One NO molecule in phosphosilicate glass with one P to eight Si (modelled as Si32P4O74) (at one cell's bottleneck, in a ring of 6 Si, 2 P and 8 O atoms, centred 1.5 Å from the nearest atom of the undisturbed glass, closest contact N to O 2.16 Å) was studied in r2SCAN+rVV10 (remark: not checked against measurements; the glass is a bond-switching model; the search can miss sites where the gas takes an electron or reacts), where its energy barrier for permeation from the gas phase to the highest saddle point on the most favourable path through the glass equals 0.76 eV, its diffusion barrier (highest point on the lowest-barrier path through the glass, relative to the lowest-energy site) equals 1.11 eV and its ZPE correction to the activation energy of permeation equals 0.05 eV.

N2O adsorbed on Ir(111) with a precoverage of 2.9 CH2CHCH2 nm⁻² (slab area 1.03 × 10⁻¹⁴ cm² per cell) was studied in RPBE//rev-vdW-DF2 (remark: the same calculation in rev-vdW-DF2 missed its lab check on clean surfaces), where its ΔE_ads (negative for stable adsorption) equals 0.27 eV and its change in adsorption energy relative to the clean surface (positive = weaker binding) equals 0.01 eV.